DFT results

At the r²SCAN level, Mg8Ga2Ge (C2/m, no. 12) shows a calculated bandgap of 0.00 eV. At the r2SCAN+U level, MgMn2(BO3)2 (R-3, no. 148) shows a calculated bandgap of 3.89 eV.